DFT results

[GGA-PBEsol] Sr₂HgB₂O₆ in No. 166, on the lattice of Ba2HgB2O6: hole mass (harmonic mean over directions) = 1.427 m_e
[GFN1-xTB (tight binding)] GaB3N3P in Pmm2 (remark: doubtful): hole mass (harmonic mean over directions) = 0.540 m_e
[GGA-PBEsol] InGa2Al3N6 in P3m1, +1.12% shear strain between [1-100] and [0001]: hole mass (harmonic mean over directions) = 0.667 m_e, energy relative to the unstrained cell = 0.372 meV/atom, shear stress = 0.924 GPa
[GLLB-SC] Cs₂Se₃ in No. 36: hole mass (harmonic mean over directions) = 3.069 m_e
[GGA-PBE] Ga2TiO5 in C2/c, +0.8% uniaxial strain along [010] (remark: doubtful): hole mass (harmonic mean over directions) = 1.077 m_e
[r2SCAN meta-GGA] ordered Ba₀.₅Sr₀.₅Zr₀.₅Hf₀.₅O₃ in No. 47 (remark: doubtful): hole mass (harmonic mean over directions) = 1.294 m_e
[GFN1-xTB (tight binding)] AlB₅N₆ in No. 8, +2.4% biaxial strain in the (001) plane (remark: doubtful): hole mass (harmonic mean over directions) = 2.163 m_e
[GGA-PBEsol] CaCNP in No. 160: hole mass (harmonic mean over directions) = 0.436 m_e
[DFT-LDA] ordered Sc₀.₄In₀.₄Al₀.₂N in No. 44 (remark: doubtful): hole mass (harmonic mean over directions) = 0.752 m_e
[r2SCAN meta-GGA] ordered Ba₀.₅Ca₀.₅SnO₃ in No. 123, on the lattice of BaPbSn2O6 (remark: doubtful): hole mass (harmonic mean over directions) = 1.698 m_e
[GGA-PBE] ordered NaBiS₁.₅Te₀.₅ in No. 8, +1.6% uniaxial strain along [100], other dimensions held: hole mass (harmonic mean over directions) = 0.728 m_e, energy relative to the unstrained cell = 0.776 meV/atom, uniaxial stress, positive in tension = 0.708 GPa
[GGA-PBE] CSiO₄ in No. 173: hole mass (harmonic mean over directions) = 1.583 m_e
[r2SCAN meta-GGA] Sc₂AlN₃ in No. 71, -3% biaxial strain in the (001) plane: hole mass (harmonic mean over directions) = 0.403 m_e, energy relative to the unstrained cell = 32.91 meV/atom, mean in-plane stress, positive in tension = -17.14 GPa
[GGA-PBE] CdPbO₂ in No. 99 (remark: doubtful): hole mass (harmonic mean over directions) = 0.680 m_e
[GGA-PBEsol] SiWO₅ in No. 6, +0.5% biaxial strain in the (001) plane (remark: doubtful): hole mass (harmonic mean over directions) = 3.436 m_e
[GGA-PBE] PdZnP₄ in No. 7, -1% uniaxial strain along [001]: hole mass (harmonic mean over directions) = 0.633 m_e
[GGA-PBE] Ruddlesden-Popper Sr₂ZrO₄ in No. 139, +0.8% biaxial strain in the (001) plane: hole mass (harmonic mean over directions) = 1.543 m_e, energy relative to the unstrained cell = 1.353 meV/atom, mean in-plane stress, positive in tension = 1.827 GPa
[GGA-PBEsol] CsTlTiBr₆ in No. 156: hole mass (harmonic mean over directions) = 1.270 m_e, shear modulus (Hill average) = 3.39 GPa, Young's modulus (Hill average) = 9.12 GPa, elastic constant C11 = 25.92 GPa, elastic constant C12 = 12.01 GPa
[GGA-PBE] ordered Ba₀.₅Sr₀.₅TiO₃ in No. 123 (remark: doubtful): hole mass (harmonic mean over directions) = 1.169 m_e
[r2SCAN meta-GGA] Pb₂ZrSnO₆ in No. 225 (remark: doubtful): hole mass (harmonic mean over directions) = 0.821 m_e
[GFN1-xTB (tight binding)] SnSi₆C₇ in No. 160, +3% uniaxial strain along [11-20]: hole mass (harmonic mean over directions) = 1.760 m_e
[rev-vdW-DF2] Ga4SiO8 in C2/m, at 1.5 GPa: hole mass (harmonic mean over directions) = 4.227 m_e
[r2SCAN+rVV10] ordered Ga₀.₇₅Al₀.₂₅P₀.₈₇₅As₀.₁₂₅ in No. 156: hole mass (harmonic mean over directions) = 0.340 m_e
[GGA-PBEsol] Li₁₆TaNbP₈O in No. 146, +1.5% biaxial strain in the (0001) plane (remark: doubtful: the k-points may have missed a band edge, or a crossing of bands): hole mass (harmonic mean over directions) = 1.132 m_e
[r2SCAN meta-GGA] BaSc2ZrO6 in P4/mmm (remark: doubtful): hole mass (harmonic mean over directions) = 1.013 m_e
[r2SCAN meta-GGA] AlGaHfMoO₈ in No. 8, +2.4% biaxial strain in the (010) plane, other dimensions held (remark: doubtful): hole mass (harmonic mean over directions) = 6.711 m_e
[GGA-PBE] SnSi₅Ge₆ in No. 6 (remark: doubtful: the gap is so narrow that the bands may be inverted): hole mass (harmonic mean over directions) = 0.103 m_e
[r2SCAN meta-GGA] HfZrSi2O8 in I-4m2, +2.4% uniaxial strain along [100]: hole mass (harmonic mean over directions) = 2.277 m_e
[optB88-vdW] lutetium disilicate in No. 12, +3% biaxial strain in the (001) plane: hole mass (harmonic mean over directions) = 2.001 m_e
[GGA-PBEsol] barium lead oxide in No. 74, -0.5% uniaxial strain along [100] (remark: doubtful: the gap is so narrow that the bands may be inverted): hole mass (harmonic mean over directions) = 0.703 m_e
[GGA-PBE] Ba₃ZrTi₂O₉ in No. 65, +1.6% uniaxial strain along [100]: hole mass (harmonic mean over directions) = 1.335 m_e, energy relative to the unstrained cell = 2.574 meV/atom, uniaxial stress, positive in tension = 3.901 GPa
[PW91] ordered In₀.₅GaAl₀.₅O₃ in No. 8, at 6 GPa (remark: doubtful): hole mass (harmonic mean over directions) = 1.619 m_e